{"compound": "Sn2Ga2Au7Ag", "space_group": "I4/mmm, tetragonal", "method": "r²SCAN", "interband ε2 (3 eV)": 6.0, "interband ε2 (5 eV)": 4.7}
{"compound": "Al2PrSi2", "space_group": "P-3m1, trigonal", "method": "r²SCAN", "interband ε2 (0.5 eV)": 4.0, "interband ε2 (0.75 eV)": 15, "interband ε2 (1 eV)": 18, "interband ε2 (1.25 eV)": 18, "interband ε2 (1.5 eV)": 17, "interband ε2 (2 eV)": 14}
{"compound": "ThMgZn4", "space_group": "P6/mmm", "method": "r²SCAN", "interband ε2 (3 eV)": 12, "interband ε2 (5 eV)": 10}
{"compound": "Zn2AgSc2", "space_group": "P4/mbm, tetragonal", "method": "r²SCAN", "interband ε2 (3 eV)": 6.0, "interband ε2 (5 eV)": 6.7}